formula	space group	theory	computed energy difference ΔE (absorption onset minus band gap) [eV]	direct absorption edge (α = 10 μm⁻¹) [eV]	α at 589 nm (direct transitions only) [per μm]	ideal solar cell efficiency for a 0.5 μm thick absorber with direct absorption only [%]
Cs$_2$CrTe$_3$O$_{12}$	#166	r2SCAN shifted to the HSE06 gap	0.20	2.68	0.00	8.4